First-principles data

Q: What does PBEsol give for Cd2Hg4S3Se3 in P3m1?
A: The bulk modulus B is 55 GPa.

Q: What does PBEsol give for Cu3Nb in Fm-3m?
A: The bulk modulus B is 183 GPa.

Task: estimate the HSE06 result for FrKNaBi in P-3m1.
Answer: bulk modulus B 9 GPa

Task: estimate the MACE-MPA-0 (machine-learned potential) result for MgZn5Se6 in R3.
Answer: bulk modulus B 54 GPa

Task: estimate the PBEsol result for MnCo2Pt9 in P4/mmm.
Answer: bulk modulus B 259 GPa

Q: What does MACE-MPA-0 (machine-learned potential) give for Al2PtTi6 in P-62m?
A: The bulk modulus B is 134 GPa.

Q: What does SevenNet-0 (machine-learned potential) give for As2CuSb in I-42d?
A: The bulk modulus B is 52 GPa.

Task: estimate the PET-MAD-S 1.6 (machine-learned potential) result for C4H7BrClNS2 in Cc.
Answer: bulk modulus B 7 GPa